First-principles data

crystal	symmetry	system	experimental value	method	remark	result
B2 MnPd	Pm-3m	-	MnPd (CuAuI type, P4/mmm): ordered moment 4.4 μB (for Mn, 298 K, neutron diffraction)	PBEsol	not the ground state	near-Fermi-level density of states (DOS, window half-width ≈ 0.2 eV) 0.554 states/eV per atom; mean Fermi speed 6.023 10⁵ m/s; degree of spin polarisation around E_F -41.02 %; highest spin moment of any atom 3.903 Bohr magnetons
Hg2SSe	P3m1	+2% biaxial strain in the (0001) plane	-	PBEsol	-	lattice strain perpendicular to the (0001) planes -1.751 %
LaYCo4P4	C2/m, monoclinic	ferromagnetic	-	LDA (VWN)	-	near-Fermi-level density of states (DOS, window half-width ≈ 0.2 eV) 0.580 states/eV per atom; degree of spin polarisation around E_F -10.27 %; highest spin moment of any atom 0.656 Bohr magnetons
hexagonal-diamond Ge	-	lonsdaleite-type starting structure	Ge (diamond, Fd-3m): bulk modulus 75 GPa (single crystal, adiabatic)	GFN1-xTB (tight binding)	-	K_0 70 GPa
Zr3Mo2N5	R-3m	at 6 GPa	-	r2SCAN	-	near-Fermi-level density of states (DOS, window half-width ≈ 0.2 eV) 0.456 states/eV per atom
vacancy-ordered double perovskite Cs2PbCl6	-	-	-	PBEsol	doubtful: it includes the strain energy of another functional's geometry	formation energy from the elements -1.4 eV atom⁻¹
MnFeNi6	P4/mmm	+0.8% uniaxial strain along [001]	-	PBE	-	a-axis length 3.549 Å; unit-cell parameter c 7.172 Å; volumetric mass density 8.511 g/cm3; average nearest-neighbor distance ⟨d_NN⟩ 2.503 Å; shortest Ni–neighbor distance in the first coordination shell 2.501 Å; distance from Ni to its farthest first-shell neighbor 2.545 Å
cubic Mg2Sn	-	pressure: 3 GPa	-	PBE	-	lowest optical phonon frequency at Γ (imaginary shown as negative) 205.6 cm-1